Calculated properties

| compound | case | method | remark | result |
|---|---|---|---|---|
| reaction of adsorbed HBr with adsorbed O to give adsorbed OH and adsorbed Br on the Si-terminated (110) surface of Mo₃Si | - | rev-vdW-DF2 | not checked against measurements | reaction energy with each species adsorbed separately -1.02 eV |
| a-SiOCN containing 11 at.% H (Si₄₀O₄₀N₁₈C₁₀H₁₄ cell) | reaction Si-N + H2 → Si-H + H-N of one molecule with one Si-N bond, lowest among the bonds of this kind examined | PBE0-D3(BJ) on r²SCAN+rVV10 geometries | the same calculation in r2SCAN+rVV10 missed its lab check on reaction energies; the glass is a bond-switching model | reaction energy relative to the gas-phase molecule and the pristine glass (negative = exothermic) -0.31 eV |
| bare Ru(0001) surface | reaction Hf(MeCp)2Me(OMe) → C14H19HfO* + H* (by C-H scission; Hf(MeCp)2Me(OMe) = methoxo(methyl)bis(methylcyclopentadienyl)hafnium) at a full inhibitor layer of trimethoxy(propyl)silane (bound by Si(nPr)(OMe)3 → SiC6H15O3* + ½ H2; 1.9 per nm²), 1.57 nm² of surface per supercell | optB88-vdW//r²SCAN+rVV10 | not checked against measurements; a product has no bond to the surface, and might desorb | E(adsorbed products) − E(separated reactants) 0.39 eV |
| bond scission of adsorbed MoO₂(C₂H₅)Br that gives MoO₂(C₂H₄)Br* and H* on molybdenum (110) | - | r²SCAN+rVV10//rev-vdW-DF2 | this method puts whole depositions too far uphill | reaction energy with each species adsorbed separately -0.68 eV |